Calculated properties

formula  space group  system  functional  remark  result
rs-GaN with 4.17 cation% Sr and 4.17 cation% Ti  -  cell and ions relaxed to zero stress, single Ga44Sr2Ti2N48 SQS cell  r2SCAN+rVV10  -  volume per cation 19.42 Å3
magnesium monoxide  -  F–Ga complex (F(O)–Ga(Mg)), charge 0, atom: Ga with 5 O at 2.10 to 2.29 Å and 1 F at 2.55 Å, part of the defect  HSE06 ΔSCF on r2SCAN geometries  such values missed their lab check, which had only other elements  ΔE_B(Ga 2p) relative to Ga_Mg (q = +1) -2.02 eV
Si(100)-(2×1), with one Cl on each dimer atom  -  one impact of a neutral 25 eV F atom, incident along the normal, aimed at a point 0.1 Å from the highest Si atom, on a line that passes 0.75 Å from Cl 1.9 Å above the top and 0.10 Å from Si at the top, slab at 0 K, depths below the host's highest atom, negative above it  r2SCAN molecular dynamics  one trajectory, not a mean  instantaneous penetration depth of the projectile at 0.6 fs -5.05 Å; instantaneous penetration depth of the projectile at 4.5 fs -4.42 Å; instantaneous penetration depth of the projectile at 8.4 fs -3.79 Å; instantaneous penetration depth of the projectile at 12.4 fs -3.16 Å; instantaneous penetration depth of the projectile at 16.3 fs -2.64 Å; instantaneous penetration depth of the projectile at 17.1 fs -2.57 Å
In-Ga-O in the amorphous phase (In:Ga at. ratio 2:1)  -  O atom (bonded to 2 In and 2 Ga; 3.61 Å from the defect) at interstitial H (charge -1; as H on metal; nearest metals In at 1.9 Å, In at 2.0 Å, In at 2.3 Å, Ga at 3.2 Å and In at 3.3 Å)  DFT (r2SCAN)  not checked against measurements; a learned potential made the glass; usually not the lowest form at this charge; without the cell's charged background, about 0.2 eV higher per unit of positive charge; with the core hole its sign may differ  O 1s binding energy shift without final-state effects, relative to the O average in the defect-free film -0.38 eV; change in the atom's initial-state O 1s binding energy on introducing the defect -0.17 eV
SiCl4* → SiCl3* + Cl* over Si-terminated Mo3Si(110) in the presence of 3.0 CO per nm²  -  lateral cell area: 1.35 nm²  harmonic transition-state theory on rev-vdW-DF2  this method missed its lab check on clean surfaces' barriers; DFT didn't follow the whole path; may be too fast, as any rise to the separated fragments isn't counted  log10 of the forward rate constant in s⁻¹ at 200 °C 8.5; log10 of the forward rate constant in s⁻¹ at 300 °C 9.1; log10 of the forward rate constant in s⁻¹ at 400 °C 9.6
polar Pca2₁ Hf0.75Zr0.25O2 containing Sc on 12.5% of cation sites together with compensating O-site vacancies on 3.12% of O sites  -  cell and ions relaxed to zero stress, single Hf21Zr7Sc4O62 SQS cell  DFT (LDA)  not checked against measurements; the polar phase is strongly distorted  bulk modulus (Voigt–Reuss–Hill average) 228 GPa; arithmetic mean of the Voigt and Reuss shear moduli 94 GPa
thermal ALD of IrAl on Al/Ir-terminated IrAl(110) from Ir(Me-amd)(CO)2, then AlH(CH3)2  -  doses: 10 Pa for 2 s then 100 Pa for 10 s, with 5 s purges, Me-amd: N,N'-dimethylacetamidinate  a mean-field microkinetic model on RPBE//rev-vdW-DF2 (worse than guessing on published processes)  this model missed its lab check; growth from the precursor alone may be false; the precursor already loosens a ligand as it lands; the model has no sink for the precursor's carbon, so any that stays limits growth; unlimited, CVD-like growth from an endless supply of gas, off the film's composition, with solid C favoured  net Ir gain per ALD cycle at a substrate temperature of 300 °C 55 atoms/nm²
interstitial H at the (011) twin boundary in monoclinic HfO2  -  most stable interstitial site, charge +1, one solute atom per 1.13 nm²  DFT (r2SCAN)  not checked against measurements; no finite-size charge correction; the two grains differ in potential  segregation energy relative to an interstitial site in bulk HfO2 (negative = favourable) -0.36 eV
bare Co(0001) surface  -  Cl atom (bonded to 3 Co of the surface) of the adsorbed product of the step MoO2Cl2 → MoO2Cl* + Cl*, surface concentration Γ = 1.19 nm⁻²  RPBE ΔSCF on r2SCAN+rVV10 geometries  its lab check passed, but had no case like this; the product may have lower forms  Cl 2p3/2 core-level binding energy relative to E_F (calibrated against one experimental peak) 198.68 eV
reaction IrCl(CO)3* → IrCl(CO)2* + CO* on Si-terminated IrSi(011) (axes b < a < c) precovered with 7.6 CH3 per nm²  -  lateral cell area: 1.57 nm²  r2SCAN+rVV10//rev-vdW-DF2  the same calculation in rev-vdW-DF2 missed its lab check on clean surfaces' barriers; an adsorbed state may be short-lived; the layer rearranges into a higher form than its reference, and a lower one may exist  forward barrier E_a,fwd, referenced to the adsorbed reactant 0.49 eV
a-InGaZnO4 (cooling rate 3 K/ps)  -  O atom (neighbours Ga at 1.77 Å (which has 3 O), Zn at 1.96 Å (4 O), In at 2.19 Å (5 O); 3.48 Å from the defect) at an O vacancy (charge +2; the missing O was bonded to 1 Ga and 2 Zn; nearest metals Zn at 2.2 Å, Ga at 2.7 Å, Zn at 2.8 Å, Zn at 3.0 Å and Ga at 3.5 Å), convolved with a 1 eV broadening function, energies calibrated on the observed peak of ZnO  r2SCAN with half a core hole  not checked against measurements; a learned potential made the glass; includes a lasting rearrangement of the glass  O K-edge σ_abs at peak 1 of 3 1.08 Mb; absolute height of the 2nd of 3 peaks in the oxygen K-edge absorption spectrum 0.92 Mb; photoabsorption cross-section σ at the 3rd of 3 O K-edge peaks 0.51 Mb
wurtzite beryllium monoxide  -  Br interstitial migration, path: the lowest for long-range travel within one plane, charge +1  DFT-PBEsol  not checked against measurements  diffusion barrier 1.78 eV
the aqueous cleavage of the Ti-O bond of Ti(OH)3-OTi(OH)3 (a cluster model of TiO2) by water  -  3 further explicit waters, in pure water, hydrolysis  ωB97M-V/C-PCM//B3LYP-D4  this method missed its lab check; the metal has fewer neighbors than in many solids, so may react far more easily than its film; the metal may hold too few waters; ωB97M-V's barriers on metals are below measured ones; forms with a further bridge, which can be much lower, were left out  activation free energy at 25 °C (largest rise from the reactants or any earlier minimum) 56.1 kJ mol⁻¹; log10 of the Eyring rate constant per bond (s⁻¹) in pure water at 25 °C 3.0
bixbyite indium sesquioxide  Ia-3, #206  P incorporated on the O sublattice (P(O)), charge +2, spin 1/2, about C1 symmetry, nucleus: O with 4 In at 2.13 to 2.25 Å, 2.95 Å from the atom with the most spin  hybrid DFT (HSE06)  this charge is never the stable one  isotropic ¹⁷O HFCC -13.6 MHz; ¹⁷O anisotropic hfi parameter (A∥ − a)/2 -7.97 MHz; ¹⁷O quadrupole coupling constant 1.89 MHz; η_EFG 0.59; Voronoi atomic spin population ρ 0.048 electrons; integrated s spin density inside the atomic PAW sphere 0.002 electrons
In-Ga-O in the amorphous phase (In:Ga at. ratio 1:2)  -  Ga atom (bonded to 4 O; 3.14 Å from the defect) at an O vacancy holding one H (charge +1; as H on metal; the missing O was bonded to 2 In and 1 Ga; nearest metals Ga at 1.9 Å, In at 2.7 Å, Ga at 3.0 Å, Ga at 3.2 Å and In at 3.2 Å)  HSE06 on r2SCAN geometries  such values missed their lab check; a learned potential made the glass; the sign means little, as η is near 1  ⁷¹Ga NMR quadrupolar coupling parameter C_Q -13.9 MHz
aluminium nitride  -  Be–Ca complex (Be(Al)–Ca(Al)), spin-1/2 center with charge -1 and roughly C1 symmetry  PBEsol on HSE06 geometries  -  integrated spin density summed over all Al sites 0.02 electrons; integrated spin density summed over all Be sites 0.00 electrons; integrated spin density summed over all Ca sites 0.05 electrons; integrated spin density summed over all N sites 0.93 electrons